First-principles data

Formula & Case & Functional & Remark & Result \\
\hline
two-atom system of uncharged Ga and Sr in free space & lowest electronic state found, spin-unrestricted & scalar-relativistic r2SCAN & - & 2M_S at R = 0.6 Å 3; 2M_S at R = 0.7 Å 3; 2M_S at R = 0.8 Å 3; 2M_S at R = 0.9 Å 1; 2M_S at R = 1 Å 1; 2M_S at R = 1.1 Å 1 \\
an isolated pair of neutral O and Te atoms & lowest electronic state found, spin-unrestricted & scalar-relativistic Hartree-Fock & unlike r2SCAN's & 2M_S at R = 0.4 Å 2 \\
two-atom system of uncharged F and Xe in free space & lowest electronic state found, spin-unrestricted & scalar-relativistic r2SCAN & - & 2M_S at R = 0.2 Å 3; 2M_S at R = 0.25 Å 3; 2M_S at R = 0.3 Å 1; 2M_S at R = 0.35 Å 1; 2M_S at R = 0.4 Å 1; 2M_S at R = 0.45 Å 1 \\
two-atom system of uncharged As and Bi in free space & lowest electronic state found, spin-unrestricted & scalar-relativistic r2SCAN & spin-contaminated, so the true ground state's may differ & 2M_S at R = 0.5 Å 2 \\